DFT results

| compound | symmetry | case | method | E_ads^RPA(CO) [eV] |
|---|---|---|---|---|
| P1 Se2 Zr2 | R-3m | (0001) slab | RPA, on RPBE's structures | -0.05 |
| Al3 Pt4 Sc2 | Cmce | (010) slab | RPA, on RPBE's structures | -0.99 |